Computed values

Hf2ZrNbO8 (hafnium zirconium niobium oxide) (Pmm2, orthorhombic) by DFT (PBEsol) => density 8.622 g/cm³, mean distance to the nearest neighbour 2.057 Å, lattice constant a 3.556 Å, lattice constant b 3.556 Å, lattice constant c 10.19 Å, mean distance from the Nb site to its 4 nearest neighbours 2.039 Å
ordered PbZr0.5Ti0.5O3 (P4mm, tetragonal) by HSE06 hybrid DFT => theoretical smallest direct gap 3.929 eV
Cd2ZnTe3 (cadmium zinc telluride) (I-4m2, tetragonal) by DFT (PBE) => elastic constant C33 51.65 GPa, elastic constant C44 21.10 GPa, Poisson's ratio (Hill average) 0.318, longitudinal speed of sound in a polycrystal 3.262 km/s, transverse speed of sound in a polycrystal 1.684 km/s, elastic Debye temperature 173.4 K
Bi2CoAlO6 (bismuth cobalt aluminum oxide) (R3, rhombohedral) by MACE-MPA-0 (machine-learned potential) => shear modulus (Hill average) 43.24 GPa, Young's modulus (Hill average) 112.2 GPa, elastic constant C11 198.4 GPa, elastic constant C12 103.1 GPa, elastic constant C13 34.24 GPa, elastic constant C33 131.4 GPa
ordered Ga0.5Al0.5N (R3m, rhombohedral) by DFT-LDA => volume 11.4 Å³/atom
intermetallic FeCoPtNi (Pmmm, orthorhombic), at 3 gigapascals by WC => theoretical band gap 0.00 eV
Sr2CoO2Br2 (I4/mmm, tetragonal) by DFT-LDA (remark: doubtful: it includes the strain energy of another functional's geometry) => energy of formation -2.36 eV/atom
Be3ZnO4 (beryllium zinc oxide) (Pm, monoclinic) by DFT (PBEsol) => volume 8.0 Å³/atom